First-principles data

the reaction MoOCl4(g) + 3 H2(g) → Mo(s) + 4 HCl(g) + H2O(g) was studied in ωB97M(2) with measured sublimation enthalpies (remark: the same calculation in ωB97M-V missed its lab check), where its ΔH_rxn(298 K) equals -0.41 eV.
Within ωB97M(2) with measured sublimation enthalpies, the reaction Ru(acac)2(CO)2(g) + 18 O3(g) → Ru(s) + 12 CO2(g) + 7 H2(g) + 18 O2(g) (acac: acetylacetonate) (remark: the same calculation in ωB97M-V missed its lab check) is found to have a ΔH_rxn(298 K) of -69.91 eV.
Within ωB97M(2) with measured sublimation enthalpies and rev-vdW-DF2's formation energy of the solid, the reaction Ta((CH3)3CN)(N(CH3)2)3(g) + Si2H6(g) → TaSi2(s) + CH3C(CH2)CH3(g) + 2 CH3NCH2(g) + 2 HCN(g) + 13/2 H2(g) (remark: the same calculation in ωB97M-V missed its lab check) is found to have a ΔH_rxn(298 K) of 5.34 eV.
Within CCSD(T) with measured sublimation enthalpies and rev-vdW-DF2's formation energy of the solid, TiSi2(s) formation via TiF4(g) + 8 SiHCl3(g) → TiSi2(s) + 4 SiCl4(g) + 2 SiF2(g) + 8 HCl(g) is found to have a ΔH_rxn(298 K) of 7.23 eV.